DFT-r2SCAN run on Ba₂F₂Mn₂OSe₂ in #139 finished: theoretical density = 5.54 g/cm3, signed distance to the hull of all other phases (positive above) = -12 meV/atom, cohesive energy (E_coh) = 4.82 eV atom⁻¹
r2SCAN+U run on Cs₅Fe₃Ni₂O₁₀ in #9 finished: theoretical density = 5.10 g/cm3, signed distance to the hull of all other phases (positive above) = 153 meV/atom
r2SCAN+rVV10 run on As₃Sc₄ in #139 finished: theoretical density = 4.76 g/cm3, signed distance to the hull of all other phases (positive above) = 36 meV/atom, cohesive energy (E_coh) = 5.10 eV atom⁻¹, total density of states (TDOS) at E_F = 0.38 per eV per atom
DFT-r2SCAN run on Al₂Ge in #63 finished: theoretical density = 3.60 g/cm3, signed distance to the hull of all other phases (positive above) = 82 meV/atom, cohesive energy (E_coh) = 3.61 eV atom⁻¹, total density of states (TDOS) at E_F = 0.33 per eV per atom
DFT-r2SCAN run on Co₃Ru₄Ta in #229 finished: theoretical density = 11.54 g/cm3, signed distance to the hull of all other phases (positive above) = 175 meV/atom, cohesive energy (E_coh) = 5.87 eV atom⁻¹, total density of states (TDOS) at E_F = 0.66 per eV per atom
DFT-r2SCAN run on Ge₃In₂O₂ in #113 finished: theoretical density = 5.42 g/cm3, cohesive energy (E_coh) = 4.02 eV atom⁻¹
DFT-r2SCAN run on LaLu₂N₃ in #99, spin-paired calculation finished: theoretical density = 9.64 g/cm3, cohesive energy (E_coh) = 6.30 eV atom⁻¹, total density of states (TDOS) at E_F = 0.098 per eV per atom
DFT-r2SCAN run on NiTiW₂ in #216 finished: theoretical density = 13.41 g/cm3, signed distance to the hull of all other phases (positive above) = 241 meV/atom, cohesive energy (E_coh) = 6.30 eV atom⁻¹, total density of states (TDOS) at E_F = 0.97 per eV per atom
DFT-r2SCAN run on FeIn₆Rh in #31 finished: theoretical density = 8.02 g/cm3, signed distance to the hull of all other phases (positive above) = 33 meV/atom, cohesive energy (E_coh) = 3.23 eV atom⁻¹, total density of states (TDOS) at E_F = 0.11 per eV per atom
DFT-r2SCAN run on FeNi₂Pt₂ in #83 finished: theoretical density = 14.43 g/cm3, signed distance to the hull of all other phases (positive above) = 45 meV/atom, cohesive energy (E_coh) = 5.27 eV atom⁻¹, total density of states (TDOS) at E_F = 0.93 per eV per atom
r2SCAN+rVV10 run on antiperovskite OPbSr₃ in #221 finished: theoretical density = 5.94 g/cm3, signed distance to the hull of all other phases (positive above) = -56 meV/atom, cohesive energy (E_coh) = 4.06 eV atom⁻¹, total density of states (TDOS) at E_F = 0.00 per eV per atom
DFT-r2SCAN run on NiPd₃ in #194 finished: theoretical density = 11.06 g/cm3, signed distance to the hull of all other phases (positive above) = 58 meV/atom, cohesive energy (E_coh) = 4.20 eV atom⁻¹, total density of states (TDOS) at E_F = 0.83 per eV per atom